1. Hf-Au-Zn compound Hf2Au8Zn in #71, (010)-oriented surface, slab thickness = 9.8 Å: r2SCAN+SOC WF 4.87 eV
2. orthorhombic YFeO3(001) surface in #62, slab thickness = 10.3 Å: r2SCAN magnetization M 1.00 μB per atom
3. TiBi2 in Fddd: mTASK DOS near EF (about ±0.4 eV) 0.445 states/eV per atom
4. Np-Co compound NpCo2 in #227, gold dopant on a cobalt site (Au_Co), 1-in-16 replacement: LDA DOS near EF (about ±0.4 eV) 2.163 states/eV per atom, spin polarization P close to the Fermi level 45.63 %, net μ_spin per cell 17.05 μ_B, largest local magnetic moment (spin contribution) 2.371 μ_B